Computed values

r2SCAN meta-GGA gives KHfO3 (Pm-3m) a formation energy of -2.7 eV/atom. r2SCAN meta-GGA gives Ti3TaNbC4N (Cm) a formation energy of -1.1 eV/atom. r2SCAN meta-GGA predicts that CoScCrO4 (Imma) has a formation energy of -2.6 eV/atom. HSEsol gives LiCuO2 (C2/m) a formation energy of -1.1 eV/atom. r2SCAN meta-GGA gives Hf3Ti3N5 (Cm) a formation energy of -1.8 eV/atom. r2SCAN meta-GGA predicts that Hf5PbSnB8 (P3m1) has a formation energy of -0.8 eV/atom. r2SCAN meta-GGA predicts that Mn2SnO6 (Pbcn) has a formation energy of -1.9 eV/atom. r2SCAN meta-GGA gives Hf3TaFe4Sn4 (P-43m) a formation energy of -0.1 eV/atom. r2SCAN+rVV10 predicts that GaAlAs2 (Pna21) has a formation energy of -0.5 eV/atom. r2SCAN+rVV10 predicts that Rb3Hf2I7 (C2/c) has a formation energy of -1.2 eV/atom. r2SCAN+rVV10 gives Se5S (P1) a formation energy of 0.0 eV/atom. r2SCAN meta-GGA predicts that BaSrLuSi2O2S4F3 (P-4m2) has a formation energy of -2.7 eV/atom. r2SCAN+rVV10 predicts that Li14Cu12Te13 (R3) has a formation energy of -0.6 eV/atom. r2SCAN meta-GGA gives Gd3Co (Pnma) a formation energy of 0.0 eV/atom. r2SCAN meta-GGA predicts that Ag2Hg2SiSeS4 (P21) (spin-unpolarized) has a formation energy of -0.4 eV/atom. r2SCAN+U predicts that Cu2Ni2Mo3O12 (C2/c) has a formation energy of -1.6 eV/atom. r2SCAN meta-GGA gives Fe3Ni2Al5 (R-3m) a formation energy of -0.4 eV/atom. r2SCAN+U gives Bi4W2TeO15 (C2/c) a formation energy of -1.7 eV/atom. r2SCAN+rVV10 predicts that CsLi3Ba4As3 (P3m1) has a formation energy of -1.0 eV/atom. r2SCAN meta-GGA predicts that USiSe (I4/mmm) has a formation energy of -1.0 eV/atom. r2SCAN meta-GGA predicts that BaPt5Si (P4/mmm) has a formation energy of -0.4 eV/atom. r2SCANh predicts that HgCd3O4 (I-42m) has a formation energy of -0.9 eV/atom. r2SCANh predicts that NaBi7Sc8(BO3)16 (R-3) has a formation energy of -2.6 eV/atom. r2SCAN meta-GGA predicts that AgAu2Al3O6 (C2/m) has a formation energy of -2.1 eV/atom. HSE06+D3 predicts that HgSO3F2 (P21/c) has a formation energy of -1.4 eV/atom. r2SCAN+rVV10 gives CdZnBe2Te4 (I-4) a formation energy of -0.5 eV/atom. r2SCAN meta-GGA gives Li6MgTe4 (P42/nmc) a formation energy of -1.2 eV/atom. r2SCAN meta-GGA gives Ca7Bi4Al4O7 (C2/c) a formation energy of -2.2 eV/atom. r2SCAN+rVV10 gives Hg3Cd4O6(OH)Cl (P2/m) a formation energy of -1.0 eV/atom. r2SCAN meta-GGA predicts that MnCo2Ir7 (Pm) has a formation energy of -0.1 eV/atom. r2SCAN+rVV10 predicts that Li5InTe3 (Cmcm) has a formation energy of -1.0 eV/atom. r2SCAN meta-GGA predicts that Ta3W2In (P4/nmm) has a formation energy of 0.0 eV/atom.